Computed values

L12 PtNi3 [Pm-3m] was studied in DFT (PBEsol), where its magnetization M equals 0.59 μB/atom. When it is measured, the saturation moment per atom is 0.38 μB (Cu3Au type (L1_2), ordered, annealed, ordered; extrapolated to 0 K). Within DFT (PBEsol), SiGe5N8 [Pm] (+2.25% shear strain between [010] and [001]) is found to have a strain energy of 1.343 meV atom⁻¹ and a stress in shear of 1.588 GPa. Hf3N2O3 [Cmcm] (uniaxial strain ∥ [001]: +0.75%) was studied in DFT (PBE), where its harmonic mean of the directional hole effective masses equals 0.941 mₑ, its strain energy equals 0.571 meV atom⁻¹ and its uniaxial stress (+ tensile, − compressive) equals 1.898 GPa. Nb3CN2 [C2/m] was studied in DFT (PBE), where its bulk modulus B_0 equals 297 GPa.